Computed values

DFT-PBEsol run on rhombohedral Pb4S3 (space group R-3m, No. 166) finished: D(E) averaged from about 0.2 eV below to about 0.2 eV above E_F = 0.308 states/eV per atom, G_Hill = 16.61 GPa, aggregate Young's modulus Y (VRH) = 44.78 GPa, C11 = 66.73 GPa, C12 = 30.55 GPa, C13 = 44.73 GPa
r2SCAN-L run on monoclinic Pt3CoZr4Ge4 (space group Pm, No. 6) (remark: doubtful: it includes the strain energy of another functional's geometry) finished: ΔH_f = -0.9 eV atom⁻¹